Computed values

Q: What does r²SCANh give for BeTaNF4 (P4/nmm)?
A: The magnetic moment per atom is 0.00 μ_B/atom.

Task: estimate the HSE06 hybrid DFT result for Be2SnSiP4 (P-4m2).
Answer: smallest HSE06 direct gap between the first and second conduction bands near the band edge (up to 5 eV) 0.43 eV

Task: estimate the r²SCAN+rVV10 result for GaAlN2 (Pmn21).
Answer: formation energy from the elements -1.18 eV per atom

Task: estimate the r²SCAN+U result for delafossite CuRhO2 (temperature: 300).
Answer: phonon thermal conductivity in the c direction at 300 K from the BTE with r2SCAN+U force constants 67.98 W/m-K

Q: What does r2SCAN meta-GGA give for Nd2BeO4 (P21/c)?
A: The theoretical density is 7.05 g/cm3 and the energy relative to the most stable decomposition products is 11 meV per atom.

Task: estimate the r2SCAN meta-GGA result for Be4Si2PN7 (C2).
Answer: theoretical density 3.25 g/cm3, energy relative to the most stable decomposition products 1 meV per atom and crystal binding energy relative to isolated atoms 5.69 eV per atom

Task: estimate the r2SCAN meta-GGA result for CoNi8 (I4/mmm).
Answer: formation energy from the elements -0.01 eV per atom

Q: What does r²SCAN+rVV10 give for the (0001) surface of Cs4BeSb2 (R-3m)?
A: The specific surface energy is 0.17 J/m2.

Task: estimate the r²SCAN+U result for Ra2SrMoO6 (C2/m).
Answer: calculated VBM–CBM gap 2.62 eV

Q: What does r2SCAN meta-GGA give for Ca2GeSi3 (Imm2)?
A: The volume per atom is 21.1 Å³ per atom.

Q: What does r2SCAN meta-GGA give for Cs2NaCu5Se6 (P-4m2)?
A: The smallest principal value of ħω_p is 1.89 eV, the intermediate principal plasma energy normalized to the largest is 1, the solar absorptance of a flat surface is 64 %, the visible light transmission (VLT) at 200 nm film thickness is 12 %, the negative of the ratio of the real to the imaginary part of the permittivity at 555 nm is 0.00 and the reflectivity at 555 nm is 5 %.

Task: estimate the isotropic Eliashberg theory in PBEsol result for ScZrNb4Cu3 (P4/nmm).
Answer: superconducting critical temperature T_c from the isotropic Eliashberg equations 9.8 K

Task: estimate the r2SCAN meta-GGA result for CaYCu2Sn2 (P3m1).
Answer: formation energy from the elements -0.57 eV per atom

Q: What does r2SCAN meta-GGA give for Ge2NbN4 (P63/mmc)?
A: The formation energy from the elements is -0.47 eV per atom.

Task: estimate the Boltzmann equation in PET-MAD, on a structure that the potential relaxed and DFT didn't result for La2ZrS5 (Pnma) (temperature: 300).
Answer: off-diagonal share of the lattice thermal conductivity at 300 K in an MLIP-based BTE calculation 15.00 %, relative contribution of four-phonon processes to the scattering of heat-carrying modes at 300 K, from the Boltzmann transport equation with a machine-learned potential 7.0 %, mean free path above which phonons carry half of the heat at 300 K (Boltzmann transport, machine-learned potential) 27.5 nm, lattice contribution to the a-axis thermal conductivity at 300 K (MLFF + BTE) 1.42 W/m-K, bb component of the lattice thermal conductivity tensor at 300 K (BTE with MLIP force constants) 2.55 W/m-K and c-axis κ_lat at 300 K from Boltzmann transport with a machine-learned force field 1.88 W/m-K

Q: What does r²SCAN+rVV10 give for the (31-5) surface of KVCl6 (C2/c)?
A: The specific surface energy is 0.20 J/m2.